Calculated properties

Task: estimate the HSE12+SOC result for MoWCo4Ni2 (space group Cmmm) (+2.4% biaxial strain in the (010) plane).
Answer: density of states within about 0.2 eV of the Fermi level 0.330 states/eV per atom